Computed values

compound & symmetry & system & method & E(ε) − E(0) [meV per atom] & avg. in-plane stress (+ = tension) [GPa] \\
\hline
monoclinic CaGaAlSe2S2 & #4 & biaxially strained by +0.8% in the (010) plane & SevenNet-0 (machine-learned potential) & 0.932 & 0.732 \\
KNaNb2O6 & Pm & -1.5% biaxial strain in the (001) plane & DFT-r2SCAN & 3.735 & -3.078 \\